Simulation summary

GW (G0W0@r2SCAN) predicts that CsAgCdTe2 in I-4m2 has a calculated band gap of 2.02 eV. HSE06 gives Ag<sub>2</sub>CdPbO<sub>4</sub> in P2/m a calculated band gap of 0.00 eV. HSE06 predicts that WVSi<sub>4</sub>C<sub>6</sub> in P3m1 has a calculated band gap of 0.00 eV. SOGGA11 predicts that Mg<sub>5</sub>Y<sub>3</sub> in I4/mmm has a calculated band gap of 0.00 eV.